Formula; Symmetry; Case; Method; Density of states within about 0.4 eV of the Fermi energy [states/eV per atom]
Pd5Si; Cmcm; neutral Si monovacancy (VSi), calculated in a cell of 36 atoms; r2SCAN meta-GGA; 0.734
La3PSe2; C2/m; -; r2SCAN meta-GGA; 0.457